According to r²SCAN, Ba2AuZnSn2 intermetallic (P-6m2, hexagonal) has a magnitude of the Au quadrupole coupling constant of 377 MHz and a highest nuclear quadrupole resonance frequency of gold of 189 MHz.
At the r²SCAN level, the barium palladium gold silicide Ba2Pd6AuSi (C2/m, monoclinic) shows a magnitude of the Au quadrupole coupling constant of 493 MHz and a highest nuclear quadrupole resonance frequency of gold of 249 MHz.
According to r²SCAN, NiPt8Au2 intermetallic (C2/m, monoclinic) has a magnitude of the Au quadrupole coupling constant of 31.6 MHz and a highest nuclear quadrupole resonance frequency of gold of 17.1 MHz.
At the r²SCAN level, the lanthanum iridium silicide LaIr4Si2 (P4_2/mnm, tetragonal) shows a magnitude of the Ir quadrupole coupling constant of 244 MHz, a highest nuclear quadrupole resonance frequency of iridium of 123 MHz and an EFG asymmetry parameter η at the Si site of 0.11.
According to r²SCAN+rVV10, the titanium iridium selenide Ti2IrSe6 (C2/m, monoclinic) has a magnitude of the Ir quadrupole coupling constant of 245 MHz and a highest nuclear quadrupole resonance frequency of iridium of 123 MHz.
According to r²SCAN, LaIr2In5 intermetallic (Immm, orthorhombic) has a magnitude of the Ir quadrupole coupling constant of 151 MHz and a highest nuclear quadrupole resonance frequency of iridium of 75.5 MHz.
According to r²SCAN, W3MnIr4 intermetallic (I4/mmm, tetragonal) has a magnitude of the Ir quadrupole coupling constant of 28.3 MHz and a highest nuclear quadrupole resonance frequency of iridium of 15.8 MHz.
At the r²SCAN+rVV10 level, the sodium mercury fluoride NaHg2F8 (C2/m, monoclinic) shows a magnitude of the Hg quadrupole coupling constant of 141 MHz and a highest nuclear quadrupole resonance frequency of mercury of 71.0 MHz.
At the r²SCAN+rVV10 level, the lanthanum bismuth bromide La5Bi3Br (P6_3/mcm, hexagonal) shows a magnitude of the Br quadrupole coupling constant of 40.1 MHz and a highest nuclear quadrupole resonance frequency of bromine of 20.0 MHz.
According to r²SCAN, KIr(HF2)F4 (P1, triclinic) has a magnitude of the Ir quadrupole coupling constant of 310 MHz, a highest nuclear quadrupole resonance frequency of iridium of 159 MHz and a magnitude of the H quadrupole coupling constant of 0.052 MHz.
According to r²SCAN, SrIrPdAl2 (P4/nmm) has a magnitude of the Ir quadrupole coupling constant of 220 MHz and a highest nuclear quadrupole resonance frequency of iridium of 110 MHz.
According to r²SCAN, Zr3NiIr2In2Al (Amm2, orthorhombic) has a magnitude of the Ir quadrupole coupling constant of 813 MHz and a highest nuclear quadrupole resonance frequency of iridium of 415 MHz.
At the r²SCAN level, MgZr4Co2In4 intermetallic (P2/m, monoclinic) shows a magnitude of the Co quadrupole coupling constant of 77.6 MHz and a highest nuclear quadrupole resonance frequency of cobalt of 16.2 MHz.
At the r²SCAN+rVV10 level, Ba2IrGa2 intermetallic (R-3m, rhombohedral) shows a magnitude of the Ir quadrupole coupling constant of 216 MHz and a highest nuclear quadrupole resonance frequency of iridium of 108 MHz.
At the r²SCAN+rVV10 level, C13H9AuCl3N (P-1) shows a magnitude of the Au quadrupole coupling constant of 163 MHz and a highest nuclear quadrupole resonance frequency of gold of 86.1 MHz.
At the r²SCAN level, ordered TiPdAuIn0.5Al0.5 (P-4m2, tetragonal) shows a magnitude of the Au quadrupole coupling constant of 44.9 MHz and a highest nuclear quadrupole resonance frequency of gold of 22.6 MHz.